Within PBE0-D3(BJ)/SMD//B3LYP-D4, the NH3-facilitated splitting of the Si–N linkage of Si(NHSiH3)(NH2)2-NH2 (a molecular model of silicon nitride) by water in aqueous media (3 further explicit waters, etchant at 1 mol/L, associative path) (remark: this method missed its lab check; ωB97M-V's Si-N barriers are far below those from measured etch rates) is found to have a largest free energy barrier at 25 °C measured from the reactants or any preceding minimum of 57.8 kJ mol⁻¹ and a log10 of the pseudo-first-order Eyring rate constant per bond in s⁻¹ at 25 °C and 1 mol/L etchant of 2.7.

Si–O bond cleavage by aqueous H2PO4⁻ at Si(OH)2-O in the Si(OH)2O(SiH2O) ring (a cluster model of strained SiO2) (3 further explicit waters, etchant at 1 mol/L, associative path) was studied in LC-ωPBE-D3(BJ)/SMD//B3LYP-D4 (remark: this method missed its lab check), where its largest free energy barrier at 25 °C measured from the reactants or any preceding minimum equals 10.0 kJ mol⁻¹ and its log10 of the pseudo-first-order Eyring rate constant per bond in s⁻¹ at 25 °C and 1 mol/L etchant equals 11.0.

Within ωB97M-V/C-PCM//B3LYP-D4, HF attack on a Ge(OH)3-OGe(OH)3 cluster representing GeO2 with Ge–O bond rupture in aqueous medium (2 further explicit waters, etchant at 1 mol/L, associative path) (remark: this method missed its lab check) is found to have a largest free energy barrier at 25 °C measured from the reactants or any preceding minimum of 47.9 kJ mol⁻¹ and a log10 of the pseudo-first-order Eyring rate constant per bond in s⁻¹ at 25 °C and 1 mol/L etchant of 4.4.

H3PO4 attack on an InCl2(H2O)-AsH2 cluster representing InAs with In–As bond rupture in aqueous medium (3 further explicit waters, etchant at 1 mol/L, a path on which the metal first binds the new group) was studied in PBE0-D3(BJ)/SMD//B3LYP-D4 (remark: this method missed its lab check; the metal has fewer neighbors than in many solids, so may react far more easily than its film; the metal may hold too few waters; ωB97M-V's barriers on metals are below measured ones), where its largest free energy barrier at 25 °C measured from the reactants or any preceding minimum equals 77.5 kJ mol⁻¹ and its log10 of the pseudo-first-order Eyring rate constant per bond in s⁻¹ at 25 °C and 1 mol/L etchant equals -0.8.